We ran r²SCAN on a neutral Ca antisite on the Hf site in CaHfCu₄Al₂ in P-6m2 (32-atom cell) and found that its D(E) averaged from about 0.4 eV below to about 0.4 eV above E_F is 0.427 states/eV per atom. When a neutral Ni-on-Co antisite (11-fold site) in Fe2Co2PtNi in P3m1 (36-atom cell) is calculated with HSE06, the D(E) averaged from about 0.4 eV below to about 0.4 eV above E_F is 0.343 states/eV per atom, the spin polarisation near the Fermi level is -33.61 %, the net spin magnetisation per cell is 67.23 Bohr magnetons and the maximum local spin moment is 3.452 Bohr magnetons. When Ge at the Ti position in 1T-TiTe₂ (1 in 9) is calculated with HSE06+D3(BJ), the D(E) averaged from about 0.4 eV below to about 0.4 eV above E_F is 0.301 states/eV per atom. When Ca at the K position in KSrSb in P6₃/mmc (1 in 16) is calculated with TM, the calculated largest energy gap near the Fermi level is 0.420 eV and the calculated gap between the highest occupied and lowest unoccupied levels is 0.000 eV. When the (11-20) surface of Ba2RhNi2 in R-3m (8.5 Å film) is calculated with PBEsol, the surface formation energy is 0.9 J/m². We ran r²SCAN on the (101) surface of ThAsS in P4/nmm (10.7 Å film) and found that its surface formation energy is 0.9 J/m². We ran r²SCAN on a neutral Cu vacancy (site 2 of 2) in SrCu in Pnma (32-atom cell, Cu-rich) and found that its energy of formation is 0.4 eV. We ran LDA on the FeRhPd(100) surface in P4/nmm (6.7 Å film) (remark: doubtful: it includes the strain energy of another functional's geometry) and found that its surface formation energy is 2.8 J/m². When neutral F at an interstitial site in LiYB₄H₁₆ in P-42m (44-atom cell) is calculated with LDA, the net spin magnetisation per cell is 0.985 Bohr magnetons and the maximum local spin moment is 0.033 Bohr magnetons. When Sn at the As position (3-fold site) in As₄Se₃ in R-3m (1 in 16) is calculated with r2SCAN+D3(BJ), the calculated gap between the highest occupied and lowest unoccupied levels is 0.000 eV. We ran r²SCAN on Ba₄CoTaO₈ in Cmmm and found that its maximum local spin moment is 3.023 Bohr magnetons. When a neutral Al monovacancy (next to 4 Al, 4 Cu and 4 Mn) in Mn₃CuAl₄ in P4/mmm (32-atom cell) is calculated with PBEsol, the D(E) averaged from about 0.4 eV below to about 0.4 eV above E_F is 0.533 states/eV per atom, the spin polarisation near the Fermi level is -30.42 %, the net spin magnetisation per cell is 26.95 Bohr magnetons and the maximum local spin moment is 2.340 Bohr magnetons. We ran HSE06 on the Cu₂Ge(001) surface in P4/nmm (11.9 Å film) (remark: doubtful) and found that its WF is 4.6 eV. Measurements on undoped HfO2 (phase not stated) find a band gap of 5.8 eV (approximate). We ran HSE06 on Se at the O position (3-fold site) in OII-HfO₂ (1 in 16) and found that its calculated largest energy gap near the Fermi level is 4.085 eV and its calculated gap between the highest occupied and lowest unoccupied levels is 4.085 eV. When Pd at the Cu position in Pt₂CuZn in P4/mmm (1 in 8) is calculated with r2SCAN+D3(BJ)-ATM+SOC, the D(E) averaged from about 0.4 eV below to about 0.4 eV above E_F is 0.543 states/eV per atom. When the (100) surface of Np in P4/nmm (6.8 Å film) is calculated with PET-OMat-S (machine-learned potential), the surface formation energy is 1.5 J/m². We ran PBEsol on Ga at the Ir position in A15 Nb₃Ir (12.5% Ga) and found that its D(E) averaged from about 0.4 eV below to about 0.4 eV above E_F is 0.792 states/eV per atom. We ran r²SCAN on the Ba₅Bi₂O₂(010) surface in C2/m (5.5 Å film) (remark: doubtful: the gap is so narrow that the bands may be crossed or inverted) and found that its calculated minimum direct band gap is 0.104 eV. We ran PBEsol on the RuIr₂Si₂(0001) surface in P-3m1 (10.2 Å film) and found that its D(E) averaged from about 0.2 eV below to about 0.2 eV above E_F is 0.603 states/eV per atom. When HfPt3Pd4 in Immm is calculated with r2SCAN+SOC, the D(E) averaged from about 0.2 eV below to about 0.2 eV above E_F is 0.805 states/eV per atom. When Ga at the Si position (6-fold site) in BaAu₆Si₈ in R-3 (1 in 16) is calculated with rev-vdW-DF2, the D(E) averaged from about 0.4 eV below to about 0.4 eV above E_F is 0.372 states/eV per atom. When the IrNiCu₄(101) surface in P4/mmm (10.1 Å film) is calculated with LDA, the D(E) averaged from about 0.2 eV below to about 0.2 eV above E_F is 0.893 states/eV per atom. When the CaIrIn₄(001) surface in Pmma (7.4 Å film) is calculated with HSE06, the calculated E_gap is 0.0 eV. When Pb at the Sb position in Zr₅RuSb₃ in P6₃/mcm (1 in 12) is calculated with HSE06, the D(E) averaged from about 0.4 eV below to about 0.4 eV above E_F is 0.524 states/eV per atom.